DFT results

Q: What does DFT-LDA give for YTaC2 [R-3m]?
A: The elastic stiffness coefficient c33 is 450.7 GPa and the elastic stiffness coefficient c44 is 179.6 GPa.

Task: estimate the PBE+D3 result for a neutral In-on-Se antisite (site 3 of 3) in In3GaSe3S [P3m1] (32-atom cell).
Answer: total spin magnetic moment of the cell 0.987 μB and largest atomic spin magnetic moment 0.250 μB

Q: What does DFT (PBE) give for WN2(11-20) surface [P63/mmc] (5.8 Å thick)?
A: The electron work function is 3.90 eV.

Task: estimate the r2SCAN meta-GGA result for the (001) surface of B20 MnSi [P213] (6.7 Å film) (remark: doubtful).
Answer: electron work function 4.45 eV

Task: estimate the PBE0@PBE result for a neutral vacant Hf site (Va_Hf) in t-HfO2 (periodic cell with 24 atoms).
Answer: computed largest energy gap near the Fermi level 3.617 eV, computed HOMO-LUMO gap 2.091 eV and largest atomic spin magnetic moment 0.403 μB
Measurements on undoped HfO2 (amorphous) find a band gap of 5.7 eV (electron energy loss spectroscopy).

Task: estimate the r2SCAN+D3(BJ) result for a neutral vacant Sb site (Va_Sb) (site 3 of 3) in InSb3Te6 [Cm] (periodic cell with 30 atoms) (remark: doubtful).
Answer: average DOS within approximately ±0.4 eV of the Fermi level 0.374 states/eV per atom

Task: estimate the optB88-vdW result for CoNi(10-10) surface [R-3m] (5.6 Å thick).
Answer: surface energy 2.92 J m⁻²

Q: What does MS2 give for ordered Ta0.2Nb0.8N [P-6m2] (remark: doubtful: it includes the strain energy of another functional's geometry)?
A: The formation energy per atom is -1.25 eV per atom.